Simulation summary

We ran PET-OMAD-S (machine-learned potential) on neutral Cu on the W site (CuW) (12-fold site) in W2RuCuAl4 intermetallic (space group Pmm2) (pure-element reservoirs, 32-atom supercell) and found that its defect formation energy is -0.4 eV.
We ran DFT (PBEsol) on a neutral Zn vacancy (4-fold site) in Ba2Pd4Zn3Ga (space group P-4m2) (30-atom cell, from the pure elements) and found that its defect formation energy is 1.1 eV.
We ran r2SCAN+SOC on Mg2Ru2Sn intermetallic (space group P4/mbm) (remark: doubtful: it includes the strain energy of another functional's geometry) and found that its heat of formation is -0.1 eV/atom.
When a neutral Ga interstitial in Ba2AgGa4Ge3 (space group P-4m2) (30-atom cell) is calculated with r2SCAN meta-GGA, the maximum host-atom displacement is 2.434 Å.
We ran DFT (PBEsol) on zirconium titanium platinum silicide (ZrTi2Pt4Si4) (space group Imm2) and found that its volume is 15 A^3/atom.
When a (100) slab of Co7Pt3 intermetallic (space group C2/m) (12.8 Å thick layer) is calculated with SevenNet-0 (machine-learned potential), the surface formation energy is 1.8 J/m2.
We ran r2SCAN+rVV10 on a Fe-on-Pt substitution (FePt) in NiAs-type PtSn (space group P6_3/mmc) (1 out of 16) and found that its near-Fermi-level density of states (DOS, window half-width ≈ 0.4 eV) is 0.347 states/eV per atom, its spin polarization around the Fermi energy is -3.64 % and its max. atomic spin moment m_s is 2.640 Bohr magnetons.
When the neutral Ti self-interstitial (Ti_i) in ScHf2Zr4Ti intermetallic (space group P4/mmm) (32-atom supercell) is calculated with DFT (PBEsol), the near-Fermi-level density of states (DOS, window half-width ≈ 0.4 eV) is 1.389 states/eV per atom.
We ran r2SCAN+D4 on ordered Cd0.4Zn0.6S0.2Se0.8 (space group C2) and found that its conduction-band effective mass is 0.12 m_e.
When a Te-on-O substitution (TeO) in cinnabar-type mercuric oxide (1 out of 12) is calculated with r2SCAN+D3(BJ), the lattice parameter a is 3.698 Å, the c-axis lattice parameter is 8.947 Å, the average distance from the dopant site to its 2 nearest neighbors is 2.568 Å and the relative change in volume per atom is 11.56 %.
When PdAsO4 (space group I41md) is calculated with HSE12, the near-Fermi-level density of states (DOS, window half-width ≈ 0.4 eV) is 0.179 states/eV per atom.
We ran HSE06 hybrid DFT on a Mn-on-Co substitution (MnCo) in cobalt nickel copper silicide (CoNiCuSi) (space group F-43m) (1 out of 8) (remark: doubtful) and found that its total spin moment m_s of the cell is 15.1 Bohr magnetons and its max. atomic spin moment m_s is 3.650 Bohr magnetons.
We ran r2SCAN meta-GGA on the (11-20) surface of Zr4GaPN2 (space group P-6m2) (5.0 Å film) and found that its WF is 3.5 eV.
We ran DFT (PBEsol) on a Cl-on-O substitution (ClO) in a sheet of nickel dioxide (NiO2) (1 out of 24) (remark: doubtful: differences from other cells or methods may come from unequal k-meshes, smearings or other settings) and found that its calculated widest gap in the density of states around E_F is 0.889 eV and its calculated HOMO-LUMO gap is 0.000 eV.
When a neutral H interstitial defect (H_i) in scandium copper oxide (Sc6Cu2O) (space group P2_1/c) (pure-element reservoirs, 36-atom supercell) is calculated with HSE06 hybrid DFT (remark: doubtful: it includes the strain energy of another functional's geometry), the defect formation energy is -0.4 eV.
We ran DFT (PBEsol) on lanthanum copper zinc silicide (La2CuZnSi2) (space group P-6m2) and found that its volume is 21 A^3/atom.